{"compound": "Si self-diffusion along the Σ3 (112)[1-10] symmetric tilt grain boundary in diamond-cubic Si", "system": "q = 0", "method": "DD-PBE0", "remark": "not checked against measurements", "migration activation energy of Si monovacancies along [1-10] [eV]": 1.06, "migration activation energy of Si monovacancies along [11-1] [eV]": 1.48, "Si self-interstitial E_m ∥ [1-10] [eV]": 0.39, "Si self-interstitial E_m ∥ [11-1] [eV]": 1.35}